At the r2SCAN level, hexagonal Fr₂S₂O₆ in P6₃mc, no. 186 shows a volume of 21.4 Å³/atom.

At the r2SCAN level, cubic vanadium manganese antimonide VMnSb in F4̄3m, no. 216 shows an interband ε2 (3 eV) of 18 and an interband ε2 (5 eV) of 10.